compound; space group; functional; remark; highest Γ-point phonon frequency [cm^-1]
AgGa2Zn; Cmcm, orthorhombic; HSE; without LO-TO splitting; 199